Simulation summary

| formula | symmetry | theory | remark | E_form [eV/atom] |
|---|---|---|---|---|
| CaNb₂Se₆ | P4₂/mnm | DFT-PBEsol | doubtful: it includes the strain energy of another functional's geometry | -0.78 |
| BaSrPb₂O₆ | P4mm | DFT (LDA) | - | -2.03 |